Within r2SCAN, AgCuPuS3 in P-1 is found to have a g(E<sub>F</sub>) of 0.39 per eV per atom.

Within r2SCAN, Ag<sub>4</sub>Mg<sub>4</sub>Ba<sub>5</sub> in I4/m is found to have a ρλ figure of merit along the worst transport axis of 32.9 ×10⁻¹⁶ Ω m².

CuKSe in Cmcm was studied in r2SCAN+rVV10, where its conduction-band effective mass equals 0.37 mₑ.

Within r2SCAN+rVV10, ordered ZnTe<sub>0.25</sub>Se<sub>0.75</sub> in P-43m is found to have a splitting of the top two valence bands of 0.00 eV.

Within r2SCAN, Ba<sub>3</sub>BO<sub>3</sub>As in P6<sub>3</sub>/mmc is found to have a bulk modulus of 49 GPa.

Within r2SCAN, Pt<sub>3</sub>YSi in P4mm is found to have a formation enthalpy of -1.2 eV per atom.

Within r2SCAN+rVV10, C<sub>7</sub>H<sub>10</sub>Cl<sub>2</sub>F<sub>6</sub>N<sub>3</sub>O<sub>4</sub>P<sub>3</sub> in P2<sub>1</sub> is found to have a carbon 2p occupation number per atom of 2.4, a C 2p-band center vs. VBM (occupied states) of -5.55 eV, a hydrogen 1s occupation number per atom of 0.7, a H 1s-band center vs. VBM (occupied states) of -4.74 eV, a phosphorus 3p occupation number per atom of 1.4 and a P 3p-band center vs. VBM (occupied states) of -5.71 eV.

CrRa<sub>2</sub>F<sub>6</sub> in Cmce was studied in r2SCAN+U, where its theoretical direct gap E<sub>g</sub>^dir equals 2.61 eV and its theoretical band gap with SOC equals 2.59 eV.

Ni2PtS4 in Imma was studied in r2SCAN, where its ρλ figure of merit along the worst transport axis equals 35.7 ×10⁻¹⁶ Ω m² and its spin polarization of the current equals 100 %.

Within r2SCAN, Ag<sub>2</sub>RhSr<sub>6</sub> in P2<sub>1</sub>/c is found to have a modulus of elasticity in shear of 8.3 GPa, a tensile modulus of 21.8 GPa, a Poisson's ratio (μ) of 0.31, a D<sub>calc</sub> of 4.05 g cm⁻³, a bulk modulus of elasticity of 19.1 GPa and an A<sub>U</sub> of 0.36.

Rb2SeOF4 in Cmcm was studied in r2SCAN, where its modulus of elasticity in shear equals 12.6 GPa, its tensile modulus equals 32.6 GPa, its Poisson's ratio (μ) equals 0.30, its D<sub>calc</sub> equals 3.92 g cm⁻³, its bulk modulus of elasticity equals 25.1 GPa and its A<sub>U</sub> equals 0.79.

Pa<sub>2</sub>MnBiO<sub>8</sub> in I-4 was studied in r2SCAN, where its mean Bader effective charge Q<sub>B</sub> of Bi equals 2.06 e, its mean Bader effective charge Q<sub>B</sub> of Mn equals 1.79 e, its mean Bader effective charge Q<sub>B</sub> of Pa equals 3.01 e and its mean Bader effective charge Q<sub>B</sub> of O equals -1.23 e.